Simulation summary

| Compound | Case | Functional | Remark | Result |
|---|---|---|---|---|
| clean Si(001)-2×1 | band of the rock of SiH3 bonded to Si (2 modes per cell) at the reacting site after the step SiH4(g) → SiH3* + H* (at the two atoms of one dimer (bare Si and bare Si)), 2.4 nm² cell | rev-vdW-DF2 | the product may have lower forms | intensity-weighted band center in the harmonic approximation 503 cm^-1 |
| SiO2(101) (α-cristobalite, 4.9 single silanols/nm²) | band of the Si-O stretch of OH bonded to Hf and Si (mixed with the motion of the slab's own bonds; one mode per cell) at the reacting site before the step Hf-O-H* + HfCl4 → Hf-O-HfCl3* + HCl (earlier: HfCl4 binds at O-H and loses Cl as HCl, then H2O replaces the grafted group's Cl with OH, releasing HCl (three times)), simulation cell of 1.6 nm² | rev-vdW-DF2 | such values missed their lab check in r2SCAN+rVV10 | harmonic frequency ω 835 cm^-1 |